Task: estimate the HSE06 on r²SCAN geometries result for an O vacancy holding one H (charge 0; as H on metal; the missing O was bonded to 2 Ga and 1 Zn; nearest metals Ga at 1.7 Å, Zn at 2.0 Å, Ga at 2.8 Å, Ga at 3.3 Å and Ga at 3.3 Å) in amorphous phase of In-Ga-Zn-O with 1:3:2 cation stoichiometry (remark: not checked against measurements; a learned potential made the glass; it may ionize in a larger cell; this form is never the stable one in HSE06).
Answer: rms EPR linewidth ΔB_rms (whole pattern, In, Ga and H hyperfine structure) 83.1 mT, rms width of the whole ESR spectrum from In, Ga and H hyperfine coupling with the dominant nucleus omitted 27.1 mT and spin-density participation ratio normalised to a cell of about 170 atoms 0.033

Q: What does LAK on r²SCAN geometries give for an O vacancy (charge +1; the missing O was bonded to 3 In and 2 Zn; nearest metals Zn at 1.8 Å, In at 2.2 Å, In at 2.4 Å, Zn at 2.5 Å and In at 2.7 Å) in amorphous indium zinc oxide with an atomic In:Zn ratio of 1:2 (remark: not checked against measurements; a learned potential made the glass; it may ionize in a larger cell; this form is never the stable one in HSE06)?
A: The rms EPR linewidth ΔB_rms (whole pattern, In, Ga and H hyperfine structure) is 97.1 mT, the rms width of the whole ESR spectrum from In, Ga and H hyperfine coupling with the dominant nucleus omitted is 8.7 mT and the spin-density participation ratio normalised to a cell of about 160 atoms is 0.086.

Task: estimate the LAK on r²SCAN geometries result for interstitial H (charge 0; as H on metal; nearest metals Ga at 2.2 Å, Ga at 2.9 Å, In at 3.1 Å, Ga at 3.3 Å and Ga at 3.3 Å) in amorphous In-Ga oxide (In:Ga = 1:5) (remark: not checked against measurements; a learned potential made the glass; the structure isn't a minimum in HSE06; this form is never the stable one in HSE06).
Answer: rms EPR linewidth ΔB_rms (whole pattern, In, Ga and H hyperfine structure) 24.5 mT, rms width of the whole ESR spectrum from In, Ga and H hyperfine coupling with the dominant nucleus omitted 6.3 mT and spin-density participation ratio normalised to a cell of about 180 atoms 0.015

Task: estimate the HSE06 on r²SCAN geometries result for an O vacancy holding two H (charge +1; as two H on metals; the missing O was bonded to 1 In, 1 Ga and 2 Zn; nearest metals In at 1.8 Å, Zn at 2.2 Å, Zn at 2.2 Å, Ga at 2.3 Å and Zn at 3.5 Å) in amorphous phase of In-Ga-Zn-O with 2:1:1 cation stoichiometry (remark: not checked against measurements; a learned potential made the glass; the structure isn't a minimum in HSE06; this form is never the stable one in HSE06).
Answer: rms EPR linewidth ΔB_rms (whole pattern, In, Ga and H hyperfine structure) 54.4 mT, rms width of the whole ESR spectrum from In, Ga and H hyperfine coupling with the dominant nucleus omitted 14.4 mT and spin-density participation ratio normalised to a cell of about 170 atoms 0.053

Q: What does r2SCAN meta-GGA give for an O vacancy holding one H (charge 0; as H on metal; the missing O was bonded to 2 In and 1 Zn; nearest metals In at 1.9 Å, In at 2.3 Å, Zn at 2.4 Å, In at 3.2 Å and Zn at 3.3 Å) in InGaZnO₄ in a low-density amorphous state at 5.53 g/cm³ (remark: not checked against measurements; a learned potential made the glass; this form is never the stable one in HSE06)?
A: The rms EPR linewidth ΔB_rms (whole pattern, In, Ga and H hyperfine structure) is 483.6 mT, the rms width of the whole ESR spectrum from In, Ga and H hyperfine coupling with the dominant nucleus omitted is 22.8 mT and the spin-density participation ratio normalised to a cell of about 170 atoms is 0.029.

Q: What does HSE06 on r²SCAN geometries give for an O vacancy (charge +1; the missing O was bonded to 2 Ga; nearest metals Ga at 1.9 Å, Ga at 2.9 Å, Ga at 3.1 Å, Ga at 3.4 Å and Ga at 3.5 Å) in amorphous Ga₂O₃ (remark: not checked against measurements; a learned potential made the glass; this form is never the stable one in HSE06)?
A: The rms EPR linewidth ΔB_rms (whole pattern, In, Ga and H hyperfine structure) is 194.5 mT, the rms width of the whole ESR spectrum from In, Ga and H hyperfine coupling with the dominant nucleus omitted is 1.9 mT and the spin-density participation ratio normalised to a cell of about 180 atoms is 0.014.

Task: estimate the HSE06 on r²SCAN geometries result for an O vacancy (charge +1; the missing O was bonded to 2 Ga and 1 Zn; nearest metals Ga at 1.1 Å, Ga at 2.1 Å, Zn at 2.4 Å, Zn at 3.1 Å and Zn at 3.6 Å) in amorphous phase of In-Ga-Zn-O with 1:3:6 cation stoichiometry (remark: not checked against measurements; a learned potential made the glass; this form is never the stable one in HSE06).
Answer: rms EPR linewidth ΔB_rms (whole pattern, In, Ga and H hyperfine structure) 49.4 mT, rms width of the whole ESR spectrum from In, Ga and H hyperfine coupling with the dominant nucleus omitted 29.7 mT and spin-density participation ratio normalised to a cell of about 150 atoms 0.047

Task: estimate the HSE06 on r²SCAN geometries result for an O vacancy holding one H (charge 0; with one electron trapped on metals) in amorphous phase of In-Ga-Zn-O with 3:2:1 cation stoichiometry (remark: not checked against measurements; a learned potential made the glass; such forms are almost never the stable ones; most sites may ionize in a larger cell).
Answer: average overall EPR linewidth (standard deviation) from In, Ga and H hyperfine interactions for 7 sites 292.5 mT, square root of the second central moment of the full In, Ga and H EPR hyperfine pattern, minimum over 7 sites 68.2 mT, highest root-mean-square width of the overall ESR hyperfine envelope from In, Ga and H nuclei among 7 sites 549.5 mT and spread in overall ESR rms width from combined In, Ga and H hfs (1σ over 7 sites) 189.3 mT